| formula | symmetry | system | theory | mean distance from Eu to its 16 nearest neighbours [Å] | mean distance from Ba to its 16 nearest neighbours [Å] |
|---|---|---|---|---|---|
| BaEuZn4Si3Ge | Cm | 2 + 2 superlattice | DFT-PBEsol | 3.279 | 3.341 |